DFT results

C10H9ClN4S (space group P-1) by r2SCAN+rVV10 -> B/G 2.81, speed of longitudinal sound waves 3.29 km s⁻¹, shear wave velocity 1.62 km s⁻¹, average speed of sound 1.82 km s⁻¹, Debye temperature 244 K, κL,min 0.74 W m⁻¹ K⁻¹
MnFeIr4Ga2 (space group P4/mmm) by r2SCAN (remark: metallic, and in good metals electrons carry most of the heat) -> B/G 2.32, speed of longitudinal sound waves 5.04 km s⁻¹, shear wave velocity 2.64 km s⁻¹, average speed of sound 2.95 km s⁻¹, Debye temperature 366 K, κL,min 1.0 W m⁻¹ K⁻¹
GaTiV3Se8 (space group R3m) by r2SCAN -> B/G 1.61, speed of longitudinal sound waves 4.55 km s⁻¹, shear wave velocity 2.65 km s⁻¹, average speed of sound 2.94 km s⁻¹, Debye temperature 315 K, κL,min 0.71 W m⁻¹ K⁻¹
Y6PtSb2 (space group P-62m) by r2SCAN+rVV10 (remark: metallic, and in good metals electrons carry most of the heat) -> B/G 1.83, speed of longitudinal sound waves 4.30 km s⁻¹, shear wave velocity 2.42 km s⁻¹, average speed of sound 2.69 km s⁻¹, Debye temperature 267 K, κL,min 0.56 W m⁻¹ K⁻¹
BaMnSn2F8 (space group P-1) by r2SCAN+U+rVV10 -> B/G 2.72, speed of longitudinal sound waves 3.15 km s⁻¹, shear wave velocity 1.57 km s⁻¹, average speed of sound 1.76 km s⁻¹, Debye temperature 210 K, κL,min 0.56 W m⁻¹ K⁻¹
MgZrPtGa (space group F-43m) by r2SCAN (remark: metallic, and in good metals electrons carry most of the heat) -> B/G 3.84, speed of longitudinal sound waves 4.36 km s⁻¹, shear wave velocity 1.92 km s⁻¹, average speed of sound 2.16 km s⁻¹, Debye temperature 248 K, κL,min 0.67 W m⁻¹ K⁻¹
La6ScIn (space group P4/mmm) by r2SCAN (remark: metallic, and in good metals electrons carry most of the heat) -> B/G 1.67, speed of longitudinal sound waves 3.04 km s⁻¹, shear wave velocity 1.75 km s⁻¹, average speed of sound 1.95 km s⁻¹, Debye temperature 179 K, κL,min 0.35 W m⁻¹ K⁻¹
C14H26AuF6N10Ni2O4P (space group P-1) by r2SCAN+rVV10 -> B/G 2.40, speed of longitudinal sound waves 3.53 km s⁻¹, shear wave velocity 1.83 km s⁻¹, average speed of sound 2.04 km s⁻¹, Debye temperature 280 K, κL,min 0.85 W m⁻¹ K⁻¹
Co2Pd6Cu (space group Fmmm) by r2SCAN (remark: metallic, and in good metals electrons carry most of the heat) -> B/G 2.97, speed of longitudinal sound waves 4.82 km s⁻¹, shear wave velocity 2.32 km s⁻¹, average speed of sound 2.61 km s⁻¹, Debye temperature 323 K, κL,min 0.91 W m⁻¹ K⁻¹
monoclinic double perovskite Sr2MnTeO6 by r2SCAN+U -> B/G 2.14, speed of longitudinal sound waves 6.13 km s⁻¹, shear wave velocity 3.29 km s⁻¹, average speed of sound 3.67 km s⁻¹, Debye temperature 465 K, κL,min 1.3 W m⁻¹ K⁻¹
Sr6Si2O (space group P21/c) by r2SCAN -> B/G 1.45, speed of longitudinal sound waves 3.99 km s⁻¹, shear wave velocity 2.39 km s⁻¹, average speed of sound 2.64 km s⁻¹, Debye temperature 249 K, κL,min 0.49 W m⁻¹ K⁻¹
Zr2Pt2InBi (space group I-42d) by r2SCAN -> B/G 2.25, speed of longitudinal sound waves 4.36 km s⁻¹, shear wave velocity 2.30 km s⁻¹, average speed of sound 2.57 km s⁻¹, Debye temperature 272 K, κL,min 0.63 W m⁻¹ K⁻¹